First-principles data

Q: What does LAK on r2SCAN geometries give for a Ga atom (bonded to 4 O; 3.70 Å from the defect) at an O vacancy (charge +2; the missing O was bonded to 3 In and 1 Ga; nearest metals In at 2.2 Å, Ga at 2.2 Å, In at 2.4 Å, In at 2.9 Å and Zn at 3.5 Å) in amorphous InGaZnO4 (remark: such values missed their lab check; a learned potential made the glass)?
A: The quadrupole coupling C_Q of ⁷¹Ga is -13.7 MHz.

Task: estimate the LAK on r2SCAN geometries result for a Ga atom (bonded to 5 O; 3.72 Å from the defect) at interstitial H (charge -1; as H on metal; nearest metals Ga at 1.5 Å, Ga at 2.9 Å, Ga at 2.9 Å, Ga at 3.0 Å and Ga at 3.0 Å) in amorphous Ga2O3 (remark: such values missed their lab check; a learned potential made the glass; usually not the lowest form at this charge; includes a lasting rearrangement of the glass).
Answer: quadrupole coupling C_Q of ⁷¹Ga 13.0 MHz